First-principles data

crystal; symmetry; method; unscreened Drude plasma energy [eV]; smallest eigenvalue of the unscreened plasma frequency tensor [eV]; energy of the lowest-lying plasmon [eV]; solar absorptance αs (opaque) [%]; VLT (10 nm film) [%]; hyperbolic spectral bandwidth Δ(ħω) [eV]
orthorhombic intermetallic Sc6Ni5Al; Cmmm; r2SCAN; 4.69; 4.38; 13.85; 43; 41; 0.00